Calculated properties

θ-Al2O3 (No. 12), fluorine on the oxygen site, charge 0, spin 1/2, on the O site with 3 Al at a mean 1.79 Å, about Cs symmetry, nucleus: Al with 6 O at 1.84 to 2.01 Å, 3.23 Å from the atom with the most spin, mean of 2 alike | r²SCAN on HSE06 geometries (remark: this charge is never the stable one; the sign means little, as η is near 1) | ²⁷Al C_Q: 2.89 MHz
w-AlN, silicon on the nitrogen site, charge +1, spin 1, about Cs symmetry, nucleus: Al with 4 N at 1.86 to 1.93 Å, 4.7 Å from the atom with the most spin, mean of 2 alike | r²SCAN on HSE06 geometries (remark: the sign means little, as η is near 1) | ²⁷Al C_Q: -5.82 MHz